Calculated properties

crystal & symmetry & case & theory & result \\
\hline
hexagonal Pd2Ge & P-62m & -3% biaxial strain in the (0001) plane, other dimensions held & MS-B86bl & DOS within ~0.2 eV of E_F 0.196 states/eV per atom; strain energy 39.01 meV/atom; mean biaxial stress (tension positive) -15.03 GPa \\
Ti3W3Au2 & R32 & - & rev-vdW-DF2 & DOS within ~0.2 eV of E_F 0.984 states/eV per atom \\